Simulation summary

| Formula | Case | Theory | Remark | Result |
|---|---|---|---|---|
| F-Si(100)(2×1) with one Si-F bond on each dimer atom | one impact of a neutral 35 eV Ar atom, incident along the normal, aimed at a point 0.1 Å from the highest Si atom, on a line that passes 0.59 Å from F 1.5 Å above the top and 0.10 Å from Si at the top, slab at 0 K, depths below the host's highest atom, negative above it | r2SCAN molecular dynamics | one trajectory, not a mean | depth coordinate of the projectile at time 33.1 fs -1.64 Å; depth coordinate of the projectile at time 45.2 fs -1.13 Å; depth coordinate of the projectile at time 70.8 fs -0.71 Å; depth coordinate of the projectile at time 111.2 fs -0.77 Å; depth coordinate of the projectile at time 186.1 fs -1.93 Å; depth coordinate of the projectile at time 216.1 fs -2.53 Å |
| pristine Cu(111) | one impact of a neutral 25 eV H atom, incidence: normal, impact parameters: 0.71 Å and 1.90 Å (two first-layer Cu atoms), slab temperature: 0 K, depth origin: topmost host atom, positive downward | r2SCAN molecular dynamics | the slab is thin for this impact; one trajectory, not a mean; leaves out the loss to the electrons, which may be larger | depth coordinate of the projectile at time 5.7 fs 0.63 Å; depth coordinate of the projectile at time 6.6 fs 1.06 Å; depth coordinate of the projectile at time 12 fs 3.39 Å; depth coordinate of the projectile at time 16.8 fs 5.80 Å; depth coordinate of the projectile at time 21.7 fs 8.14 Å; depth coordinate of the projectile at time 23.5 fs 8.72 Å |
| pristine Pt(111) | one impact of a neutral 6.8 eV Xe atom, incident at 30° from the normal, on a line that passes 0.41 Å from Pt at the top and 0.81 Å from Pt 2.3 Å below the top, slab at 0 K, depths below the host's highest atom, negative above it | r2SCAN molecular dynamics | one trajectory, not a mean | depth coordinate of the projectile at time 129.6 fs -2.03 Å; depth coordinate of the projectile at time 171.6 fs -2.62 Å; depth coordinate of the projectile at time 207.6 fs -3.18 Å; depth coordinate of the projectile at time 243.6 fs -3.74 Å; depth coordinate of the projectile at time 279.6 fs -4.30 Å |
| pristine W(100) | one impact of a neutral 8 eV He atom, incidence: normal, impact parameters: 1.86 Å and 1.99 Å (two first-layer W atoms), slab temperature: 0 K, depth origin: topmost host atom, positive downward | r2SCAN molecular dynamics | one trajectory, not a mean | depth coordinate of the projectile at time 0.7 fs -2.97 Å; depth coordinate of the projectile at time 4 fs -2.32 Å; depth coordinate of the projectile at time 7.4 fs -1.67 Å; depth coordinate of the projectile at time 10.9 fs -1.03 Å; depth coordinate of the projectile at time 14.7 fs -0.38 Å; depth coordinate of the projectile at time 19.3 fs 0.24 Å |